First-principles data

When cubic ReTeS (F-43m, no. 216) is calculated with DFT (r2SCAN), the average phonon frequency is 214 cm^-1, the Debye temperature θD from the average phonon frequency is 410 K, the max. phononic bandgap width is 112 cm^-1, the vibrational energy at 0 K is 39.7 meV per atom and the specific heat at constant volume at 298 K is 0.194 J/g·K.
When trigonal CaMg2Bi2 (P-3m1, no. 164) is calculated with r²SCAN+rVV10, the Ca-projected mean phonon frequency is 138 cm^-1, the Mg-projected mean phonon frequency is 207 cm^-1 and the Bi-projected mean phonon frequency is 75 cm^-1.
We ran r²SCAN+U on triclinic ZnVSiO5 (P-1, no. 2) and found that its Zn-projected mean phonon frequency is 168 cm^-1, its V-projected mean phonon frequency is 316 cm^-1, its Si-projected mean phonon frequency is 576 cm^-1 and its O-projected mean phonon frequency is 491 cm^-1.
When rhombohedral NaSr3Be3(BO3)3F4 (R3m, no. 160) is calculated with DFT (r2SCAN), the Na-projected mean phonon frequency is 191 cm^-1, the Sr-projected mean phonon frequency is 130 cm^-1, the Be-projected mean phonon frequency is 705 cm^-1, the B-projected mean phonon frequency is 919 cm^-1, the O-projected mean phonon frequency is 516 cm^-1 and the F-projected mean phonon frequency is 281 cm^-1.
We ran DFT (r2SCAN) on stillwellite-type PrGeBO5 (P31, no. 144) and found that its Pr-projected mean phonon frequency is 135 cm^-1, its Ge-projected mean phonon frequency is 308 cm^-1, its B-projected mean phonon frequency is 822 cm^-1 and its O-projected mean phonon frequency is 500 cm^-1.
We ran DFT (r2SCAN) on triclinic Pd3(AsO4)2 (P-1, no. 2) and found that its Pd-projected mean phonon frequency is 190 cm^-1, its As-projected mean phonon frequency is 315 cm^-1 and its O-projected mean phonon frequency is 472 cm^-1.
We ran DFT (r2SCAN) on monoclinic RbLaW2O8 (C2/m, no. 12) and found that its Rb-projected mean phonon frequency is 98 cm^-1, its La-projected mean phonon frequency is 126 cm^-1, its W-projected mean phonon frequency is 195 cm^-1 and its O-projected mean phonon frequency is 451 cm^-1.
When sulvanite-type Cu3TaS4 (P-43m, no. 215) is calculated with DFT (r2SCAN), the Cu-projected mean phonon frequency is 127 cm^-1, the Ta-projected mean phonon frequency is 165 cm^-1 and the S-projected mean phonon frequency is 274 cm^-1.